Compound & Space group & Method & Heat of formation [eV per atom] \\
\hline
orthorhombic MgAgCu & Imma & PET-OMAD-S (machine-learned potential) & -0.09 \\
Cu3Fe2Ni5 & P4/mmm & DFT-PBE & 0.04 \\